Formula & Symmetry & Theory & Rate of change of the top mode's frequency with pressure [cm-1/GPa] & Gruneisen parameter of the highest phonon mode & Smallest Gruneisen parameter of phonon modes at 50 cm-1 and above & Bulk modulus B [GPa] \\
\hline
AgCu2SbS4 & I-42m & DFT-r2SCAN & 7.1 & 1.50 & 0.0 & 70 \\
tetragonal Cu2S & - & DFT-r2SCAN & 7.4 & 2.33 & 0.1 & 102 \\
MgIr2O6 & P42/mnm & DFT-r2SCAN & 5.2 & 1.56 & -3.6 & 224 \\
Sb2TeS2 & R3m & r²SCAN+rVV10 & 3.0 & 0.39 & 0.04 & 33 \\
A15 Zr3Sn & - & DFT-r2SCAN & 0.9 & 0.41 & 0.41 & 105 \\
Cu2HgSnSe2S2 & Fmm2 & DFT-r2SCAN & 7.0 & 1.47 & -0.5 & 65 \\
Ag2InBSe4 & I-4 & DFT-r2SCAN & 10.7 & 1.25 & 0.7 & 62 \\
Cs2NaFeF6 & Fm-3m & r²SCAN+U & 7.0 & 0.61 & 0.35 & 42 \\